{"compound": "RuCeSi₃", "space_group": "I4mm", "method": "HSE06", "mean density of states in a window of roughly ±0.2 eV centred on EF [states/eV per atom]": 0.328}
{"compound": "MgTl2SiSe4", "space_group": "I-42m", "method": "AM05", "heat of formation [eV per atom]": -0.68}